Simulation summary

Calculations on CH3CH2CH3(ads) on Ru(0001) with r2SCAN+rVV10//rev-vdW-DF2 (remark: the same calculation in rev-vdW-DF2 missed its lab check on binding energies) yield a free energy of adsorption with harmonic vibrational contributions at 200 °C and 10 Pa of 0.53 eV, a free energy of adsorption with harmonic vibrational contributions at 300 °C and 10 Pa of 0.74 eV and a free energy of adsorption with harmonic vibrational contributions at 400 °C and 10 Pa of 0.96 eV.

Calculations on HCN(ads) on W(110) with RPBE//rev-vdW-DF2 (remark: the same calculation in rev-vdW-DF2 missed its lab check on binding energies) yield a free energy of adsorption with harmonic vibrational contributions at 200 °C and 10 Pa of -1.61 eV, a free energy of adsorption with harmonic vibrational contributions at 300 °C and 10 Pa of -1.34 eV and a free energy of adsorption with harmonic vibrational contributions at 400 °C and 10 Pa of -1.09 eV.

Calculations on adsorbed CH2CO on the Ni-terminated (100) surface of δ-Ni2Si (axis convention b < a < c) with RPBE//rev-vdW-DF2 (remark: the same calculation in rev-vdW-DF2 missed its lab check on binding energies) yield a free energy of adsorption with harmonic vibrational contributions at 200 °C and 10 Pa of 0.63 eV, a free energy of adsorption with harmonic vibrational contributions at 300 °C and 10 Pa of 0.89 eV and a free energy of adsorption with harmonic vibrational contributions at 400 °C and 10 Pa of 1.15 eV.

Calculations on adsorbed CH3 on Al-terminated Al3Ta(110) with RPBE//rev-vdW-DF2 (remark: the same calculation in rev-vdW-DF2 missed its lab check on binding energies) yield a free energy of adsorption with harmonic vibrational contributions at 200 °C and 10 Pa of -0.65 eV, a free energy of adsorption with harmonic vibrational contributions at 300 °C and 10 Pa of -0.44 eV and a free energy of adsorption with harmonic vibrational contributions at 400 °C and 10 Pa of -0.22 eV.

With optB88-vdW//rev-vdW-DF2, we obtain for CpH on the Co/Si-terminated CoSi(100) surface (remark: the same calculation in rev-vdW-DF2 missed its lab check on binding energies) a free energy of adsorption with harmonic vibrational contributions at 200 °C and 10 Pa of -0.05 eV, a free energy of adsorption with harmonic vibrational contributions at 300 °C and 10 Pa of 0.23 eV and a free energy of adsorption with harmonic vibrational contributions at 400 °C and 10 Pa of 0.52 eV.

With r2SCAN+rVV10//rev-vdW-DF2, we obtain for CO2(ads) on Ni(111) (remark: the same calculation in rev-vdW-DF2 missed its lab check on binding energies) a free energy of adsorption with harmonic vibrational contributions at 200 °C and 10 Pa of 0.72 eV, a free energy of adsorption with harmonic vibrational contributions at 300 °C and 10 Pa of 0.91 eV and a free energy of adsorption with harmonic vibrational contributions at 400 °C and 10 Pa of 1.09 eV.

Calculations on SiH3F adsorbed on Si-terminated tetragonal WSi2(112) with optB88-vdW//rev-vdW-DF2 (remark: the same calculation in rev-vdW-DF2 missed its lab check on binding energies) yield a free energy of adsorption with harmonic vibrational contributions at 200 °C and 10 Pa of 0.73 eV, a free energy of adsorption with harmonic vibrational contributions at 300 °C and 10 Pa of 0.93 eV and a free energy of adsorption with harmonic vibrational contributions at 400 °C and 10 Pa of 1.13 eV.

With r2SCAN+rVV10//rev-vdW-DF2, we obtain for HI on the mixed aluminum/cobalt-terminated CoAl (110) surface (remark: the same calculation in rev-vdW-DF2 missed its lab check on binding energies; the slab's lower magnetic state isn't used) a free energy of adsorption with harmonic vibrational contributions at 200 °C and 10 Pa of 0.31 eV, a free energy of adsorption with harmonic vibrational contributions at 300 °C and 10 Pa of 0.53 eV and a free energy of adsorption with harmonic vibrational contributions at 400 °C and 10 Pa of 0.74 eV.

With r2SCAN+rVV10//rev-vdW-DF2, we obtain for Al(CH3)Cl2 adsorbed on the Al-terminated θ-CuAl2(001) surface (remark: the same calculation in rev-vdW-DF2 missed its lab check on binding energies) a free energy of adsorption with harmonic vibrational contributions at 200 °C and 10 Pa of -0.33 eV, a free energy of adsorption with harmonic vibrational contributions at 300 °C and 10 Pa of -0.07 eV and a free energy of adsorption with harmonic vibrational contributions at 400 °C and 10 Pa of 0.19 eV.

Calculations on SiF3N(CH3)2 adsorbed on Si-terminated MnP-type RhSi(011) (axes b < a < c) with optB88-vdW//rev-vdW-DF2 (remark: the same calculation in rev-vdW-DF2 missed its lab check on binding energies) yield a free energy of adsorption with harmonic vibrational contributions at 200 °C and 10 Pa of 0.46 eV, a free energy of adsorption with harmonic vibrational contributions at 300 °C and 10 Pa of 0.74 eV and a free energy of adsorption with harmonic vibrational contributions at 400 °C and 10 Pa of 1.02 eV.

With rev-vdW-DF2, we obtain for AlCpI2 adsorbed on Al-terminated γ-TiAl(110) (remark: this method missed its lab check on binding energies; some starts fell apart, so it may be short-lived) a free energy of adsorption with harmonic vibrational contributions at 200 °C and 10 Pa of -0.57 eV, a free energy of adsorption with harmonic vibrational contributions at 300 °C and 10 Pa of -0.30 eV and a free energy of adsorption with harmonic vibrational contributions at 400 °C and 10 Pa of -0.03 eV.

With r2SCAN+rVV10//rev-vdW-DF2, we obtain for adsorbed AlHF2 on Al-terminated Al3Ti(110) (remark: the same calculation in rev-vdW-DF2 missed its lab check on binding energies) a free energy of adsorption with harmonic vibrational contributions at 200 °C and 10 Pa of -0.83 eV, a free energy of adsorption with harmonic vibrational contributions at 300 °C and 10 Pa of -0.57 eV and a free energy of adsorption with harmonic vibrational contributions at 400 °C and 10 Pa of -0.31 eV.